Formula & Case & Theory & Remark & Result \\
\hline
amorphous indium-gallium oxide (3:1 In:Ga) & In atom (neighbours O at 2.12, 2.13, 2.13, 2.19, 2.25 and 2.28 Å; nearest metal In at 3.19 Å), defect-free, quenched sample 3 & LAK ΔSCF on r2SCAN geometries & not checked against measurements; a learned potential made the glass & In 3d core-level binding energy shift relative to the In average in the defect-free film -0.33 eV \\
amorphous oxide with a metal composition of In:Ga:Zn = 2:1:1 & In atom (neighbours O at 2.12, 2.18, 2.21 and 2.31 Å; H at 1.74 Å; nearest metal Ga at 3.02 Å; 1.74 Å from the defect) at an O vacancy holding one H (charge -1; as H on metal; the missing O was bonded to 2 In and 1 Ga; nearest metals Ga at 1.5 Å, In at 1.7 Å, In at 2.3 Å, Ga at 3.8 Å and In at 3.9 Å) & HSE06 ΔSCF on r2SCAN geometries & not checked against measurements; a learned potential made the glass; metals trap two of the electrons, and in HSE06 such forms are almost never as stable as charge +1; without the cell's charged background, about 0.2 eV higher per unit of positive charge & In 3d core-level binding energy shift relative to the In average in the defect-free film 0.02 eV \\
amorphous InGaZnO4 of low density (4.75 g/cm³) & In atom (with a share of the trapped electrons; neighbours O at 2.15, 2.15 and 2.22 Å; nearest metal Zn at 2.67 Å; 3.53 Å from the defect) at interstitial H (charge -1; as a hydroxyl; nearest metals Zn at 2.4 Å, In at 2.5 Å, Zn at 2.5 Å, Zn at 2.9 Å and Ga at 3.1 Å) & r2SCAN ΔSCF & not checked against measurements; a learned potential made the glass; metals trap two of the electrons, and in HSE06 such forms are almost never as stable as charge +1; without the cell's charged background, about 0.2 eV higher per unit of positive charge & In 3d core-level binding energy shift relative to the In average in the defect-free film -0.27 eV \\
In$_{2}$O$_{3}$ in the amorphous state & In atom (neighbours O at 2.09, 2.11, 2.18, 2.26 and 2.47 Å; H at 1.83 Å; nearest metal In at 3.09 Å; 1.83 Å from the defect) at an O vacancy holding two H (charge 0; as two H on metals; the missing O was bonded to 4 In; nearest metals In at 1.8 Å, In at 2.4 Å, In at 2.5 Å, In at 3.1 Å and In at 3.7 Å) & LAK ΔSCF on r2SCAN geometries & not checked against measurements; a learned potential made the glass & In 3d core-level binding energy shift relative to the In average in the defect-free film -0.11 eV \\
amorphous oxide with a metal composition of In:Ga:Zn = 4:1:1 & In atom (with a share of the trapped electrons; neighbours O at 2.17, 2.24, 2.39 and 2.42 Å; nearest metal In at 3.04 Å; 3.83 Å from the defect) at interstitial H (charge -1; as a hydroxyl; nearest metals Ga at 2.4 Å, In at 2.6 Å, In at 2.7 Å, In at 2.8 Å and In at 3.2 Å) & r2SCAN ΔSCF & not checked against measurements; a learned potential made the glass; metals trap two of the electrons, and in HSE06 such forms are almost never as stable as charge +1; includes a lasting rearrangement of the glass; without the cell's charged background, about 0.2 eV higher per unit of positive charge & In 3d core-level binding energy shift relative to the In average in the defect-free film -0.22 eV \\
amorphous oxide with a metal composition of In:Ga:Zn = 3:1:2 & In atom (with a share of the trapped electrons; neighbours O at 2.03, 2.17 and 2.17 Å; nearest metal In at 2.67 Å; 4.28 Å from the defect) at interstitial H (charge -1; as a hydroxyl; nearest metals Zn at 2.5 Å, Ga at 2.6 Å, Zn at 2.6 Å, Zn at 2.6 Å and In at 2.7 Å) & LAK ΔSCF on r2SCAN geometries & not checked against measurements; a learned potential made the glass; it may ionize in a larger cell; metals trap two of the electrons, and in HSE06 such forms are almost never as stable as charge +1; includes a lasting rearrangement of the glass; without the cell's charged background, about 0.2 eV higher per unit of positive charge & In 3d core-level binding energy shift relative to the In average in the defect-free film -0.36 eV \\
amorphous indium-gallium oxide (1:1 In:Ga) & In atom (neighbours O at 2.05, 2.14, 2.16, 2.19, 2.22 and 2.24 Å; nearest metal Ga at 2.91 Å; 3.42 Å from the defect) at an O vacancy (charge +2; the missing O was bonded to 1 In and 2 Ga; nearest metals Ga at 1.8 Å, In at 2.3 Å, Ga at 2.7 Å, Ga at 2.8 Å and In at 3.2 Å) & HSE06 ΔSCF on r2SCAN geometries & not checked against measurements; a learned potential made the glass; includes a lasting rearrangement of the glass; without the cell's charged background, about 0.2 eV higher per unit of positive charge & In 3d core-level binding energy shift relative to the In average in the defect-free film -0.67 eV \\
amorphous indium-zinc oxide (1:3 In:Zn) & In atom (with a share of the trapped electrons; neighbours O at 2.11, 2.14 and 2.15 Å; nearest metal Zn at 2.59 Å; 2.41 Å from the defect) at interstitial H (charge -1; as a hydroxyl; nearest metals In at 2.4 Å, Zn at 2.5 Å, Zn at 2.6 Å, Zn at 2.8 Å and Zn at 2.9 Å) & r2SCAN ΔSCF & not checked against measurements; a learned potential made the glass; it may ionize in a larger cell; metals trap two of the electrons, and in HSE06 such forms are almost never as stable as charge +1; includes a lasting rearrangement of the glass; without the cell's charged background, about 0.2 eV higher per unit of positive charge & In 3d core-level binding energy shift relative to the In average in the defect-free film -0.54 eV \\
amorphous In-Ga-Zn oxide (In:Ga:Zn = 10:1:1) & In atom (neighbours O at 2.06, 2.12, 2.13, 2.17 and 2.51 Å; nearest metal In at 3.12 Å; 2.24 Å from the defect) at an O vacancy (charge +2; the missing O was bonded to 4 In; nearest metals In at 2.2 Å, In at 2.5 Å, In at 2.6 Å, In at 2.6 Å and In at 3.7 Å) & LAK ΔSCF on r2SCAN geometries & not checked against measurements; a learned potential made the glass; without the cell's charged background, about 0.2 eV higher per unit of positive charge & In 3d core-level binding energy shift relative to the In average in the defect-free film 0.57 eV \\
amorphous oxide with a metal composition of In:Ga:Zn = 1:1:4 & In atom (with a share of the trapped electrons; neighbours O at 2.08, 2.11 and 2.12 Å; nearest metal In at 2.76 Å; 3.77 Å from the defect) at interstitial H (charge -1; as a hydroxyl; nearest metals Zn at 2.4 Å, Zn at 2.4 Å, Ga at 3.1 Å, In at 3.4 Å and Ga at 3.4 Å) & r2SCAN ΔSCF & not checked against measurements; a learned potential made the glass; metals trap two of the electrons, and in HSE06 such forms are almost never as stable as charge +1; without the cell's charged background, about 0.2 eV higher per unit of positive charge & In 3d core-level binding energy shift relative to the In average in the defect-free film -0.35 eV \\
amorphous In$_{2}$O$_{3}$ with an amorphous HfO$_{2}$ overlayer & In atom (bonded to 6 O at 2.06 to 2.37 Å; 7.0 Å into the amorphous In2O3 from the interface) in a stack & r2SCAN ΔSCF on HSE06 geometries & atoms' shifts narrowly missed their lab check; one small model of the interface & In 3d BE shift (reference: mean peak position inside the amorphous In$_{2}$O$_{3}$ film) 0.04 eV \\
amorphous In-Zn oxide (In:Zn = 1:1) & In atom (with a share of the trapped electrons; neighbours O at 2.11, 2.16, 2.16, 2.25 and 2.27 Å; nearest metal In at 2.82 Å; 3.74 Å from the defect) at an O vacancy holding one H (charge -1; as H on metal; the missing O was bonded to 1 In and 3 Zn; nearest metals Zn at 1.8 Å, Zn at 2.1 Å, In at 2.2 Å, Zn at 2.4 Å and Zn at 3.3 Å) & r2SCAN ΔSCF & not checked against measurements; a learned potential made the glass; it may ionize in a larger cell; metals trap two of the electrons, and in HSE06 such forms are almost never as stable as charge +1; without the cell's charged background, about 0.2 eV higher per unit of positive charge & In 3d core-level binding energy shift relative to the In average in the defect-free film -0.52 eV \\
amorphous oxide with a metal composition of In:Ga:Zn = 1:2:1 & In atom (with a share of the trapped electrons; neighbours O at 2.14, 2.15, 2.21 and 2.41 Å; nearest metal Ga at 2.67 Å; 1.85 Å from the defect) at an O vacancy holding one H (charge -1; as H on metal; the missing O was bonded to 2 In and 1 Ga; nearest metals Ga at 1.6 Å, In at 1.9 Å, In at 2.3 Å, In at 3.2 Å and Zn at 3.3 Å) & r2SCAN ΔSCF & not checked against measurements; a learned potential made the glass; metals trap two of the electrons, and in HSE06 such forms are almost never as stable as charge +1; without the cell's charged background, about 0.2 eV higher per unit of positive charge & In 3d core-level binding energy shift relative to the In average in the defect-free film -0.26 eV \\
amorphous oxide with a metal composition of In:Ga:Zn = 1:1:2 & metal with a share of the trapped electrons at an O vacancy (charge 0) & r2SCAN ΔSCF & not checked against measurements; a learned potential made the glass; some sites may ionize in a larger cell; some sites aren't minima in HSE06; some sites include a lasting rearrangement of the glass & In 3d binding energy minus its mean value in the defect-free film (averaged over 12 In sites) -0.31 eV; minimum In 3d core-level shift (CLS) across 12 In sites, referenced to the mean In binding energy in the defect-free film -0.76 eV; In 3d core-level binding energy shift relative to the In average in the defect-free film (maximum over 12 sites where the atom is In) -0.09 eV; dispersion (1 s.d.) of indium 3d core-level shifts among the 12 such sites occupied by indium 0.21 eV \\
amorphous oxide with a metal composition of In:Ga:Zn = 2:1:2 & In atom (with a share of the trapped electrons; neighbours O at 2.02, 2.11, 2.12 and 2.19 Å; nearest metal Zn at 2.96 Å; 2.21 Å from the defect) at an O vacancy holding one H (charge -1; as H on metal; the missing O was bonded to 3 In and 1 Ga; nearest metals Ga at 1.6 Å, In at 2.2 Å, In at 2.4 Å, In at 2.5 Å and Ga at 3.4 Å) & r2SCAN ΔSCF & not checked against measurements; a learned potential made the glass; the structure isn't a minimum in HSE06; it may ionize in a larger cell; metals trap two of the electrons, and in HSE06 such forms are almost never as stable as charge +1; without the cell's charged background, about 0.2 eV higher per unit of positive charge & In 3d core-level binding energy shift relative to the In average in the defect-free film -0.21 eV \\
amorphous oxide with a metal composition of In:Ga:Zn = 4:2:3 & In atom (with a share of the trapped electrons; neighbours O at 2.06, 2.21 and 2.24 Å; nearest metal In at 2.84 Å; 4.22 Å from the defect) at interstitial H (charge -1; as a hydroxyl; nearest metals Zn at 2.4 Å, In at 2.6 Å, In at 2.6 Å, In at 3.0 Å and In at 3.0 Å) & HSE06 ΔSCF on r2SCAN geometries & not checked against measurements; a learned potential made the glass; it may ionize in a larger cell; metals trap two of the electrons, and in HSE06 such forms are almost never as stable as charge +1; includes a lasting rearrangement of the glass; without the cell's charged background, about 0.2 eV higher per unit of positive charge & In 3d core-level binding energy shift relative to the In average in the defect-free film -0.40 eV \\